Nd₅Ni₆In₁₁ [Cmmm, No. 65] by r²SCAN -> Nd 5d projected DOS at the Fermi level (states/eV per Nd atom) 0.44, Ni 3d projected DOS at the Fermi level (states/eV per Ni atom) 0.47, In 5s projected DOS at the Fermi level (states/eV per In atom) 0.032, In 5p projected DOS at the Fermi level (states/eV per In atom) 0.19
Ba₃AgIn [Cmcm, No. 63] by r2SCAN+rVV10 -> C11 38.2 GPa, C12 11.0 GPa, C13 7.8 GPa, C22 23.8 GPa, C23 10.8 GPa, C33 37.8 GPa